1. MoPt (P2_1/m, No. 11): SCAN DOS near E_F (about ±0.2 eV) 0.782 states/eV per atom
2. La2RuCuC (P4/mmm, No. 123): vdW-DF DOS near E_F (about ±0.2 eV) 0.540 states/eV per atom
3. CaRu2BGe2 (P4/mmm, No. 123): r²SCAN DOS near E_F (about ±0.2 eV) 0.331 states/eV per atom, direction-averaged Drude plasma frequency 3.769 eV, in-plane Drude plasma frequency 3.698 eV, Drude plasma energy ħω_p along the c axis 3.908 eV, ρ × λ (directional average) 18.09 10⁻¹⁶ Ω m², in-plane ρλ product 18.82 10⁻¹⁶ Ω m²
4. Mg2ZrAu4Ge (P4/mmm, No. 123): rVV10 DOS near E_F (about ±0.2 eV) 0.480 states/eV per atom
5. Au2SnSb (R-3m, No. 166), under biaxial strain of +1.5% in the (11-20) plane: LDA DOS near E_F (about ±0.2 eV) 0.449 states/eV per atom, mean carrier speed at the Fermi energy 10.15 10⁵ m/s, strain energy per atom 2.857 meV/atom, mean in-plane stress σ_∥ (positive = tensile) 1.449 GPa
6. In4PNSb2 (Amm2, No. 38): AM05 DOS near E_F (about ±0.2 eV) 0.306 states/eV per atom
7. ScAu4Zn3 (P4/mmm, No. 123): N12 DOS near E_F (about ±0.2 eV) 0.354 states/eV per atom
8. HfNi6Ga (P4/mmm, No. 123): r²SCAN DOS near E_F (about ±0.2 eV) 0.735 states/eV per atom
9. Nb6GePt (Pm-3): r²SCAN (remark: doubtful: the average over energy may be far from the value at the Fermi level itself, and can even change the other way) DOS near E_F (about ±0.2 eV) 1.466 states/eV per atom
10. Ti2PdN (R-3m, No. 166): r2SCAN+rVV10 DOS near E_F (about ±0.2 eV) 0.549 states/eV per atom, mean carrier speed at the Fermi energy 3.446 10⁵ m/s
11. Sc3InO (Pm-3m, No. 221): PBEsol DOS near E_F (about ±0.2 eV) 0.634 states/eV per atom, G_VRH 70.37 GPa, Hill-averaged Young's modulus 173.5 GPa, single-crystal elastic constant C11 196.7 GPa, single-crystal elastic constant C12 63.90 GPa, single-crystal elastic constant C44 73.17 GPa
12. Ga2PN (P4/mmm, No. 123), under biaxial strain of -1.2% in the (001) plane: OFR2 DOS near E_F (about ±0.2 eV) 0.403 states/eV per atom, mean carrier speed at the Fermi energy 5.484 10⁵ m/s, strain energy per atom 2.888 meV/atom, mean in-plane stress σ_∥ (positive = tensile) -3.912 GPa
13. Ba2PtAu (Amm2, No. 38), 3 GPa: N12 DOS near E_F (about ±0.2 eV) 0.540 states/eV per atom, mean carrier speed at the Fermi energy 5.309 10⁵ m/s
14. Sc2N (P6_3mc, No. 186), under biaxial strain of +2.4% in the (11-20) plane: HSE06 DOS near E_F (about ±0.2 eV) 0.549 states/eV per atom, strain energy per atom 12.99 meV/atom, mean in-plane stress σ_∥ (positive = tensile) 5.211 GPa
15. LaZnSi (P4/nmm, No. 129): HISS DOS near E_F (about ±0.2 eV) 0.688 states/eV per atom, G_VRH 22.83 GPa, Hill-averaged Young's modulus 60.18 GPa, single-crystal elastic constant C11 76.68 GPa, single-crystal elastic constant C12 37.21 GPa, single-crystal elastic constant C13 42.68 GPa
16. LaCoAl5 (P4/mmm), at 1.5 GPa: r2SCAN+rVV10 DOS near E_F (about ±0.2 eV) 0.252 states/eV per atom